Calculations on Ba₂SiGeO₆ (P2₁) with DFT-LDA (remark: doubtful: it includes the strain energy of another functional's geometry) yield an energy relative to the composition-weighted average of BaSiO₃ and BaGeO₃ in their P212121 forms of 4.140 meV per atom.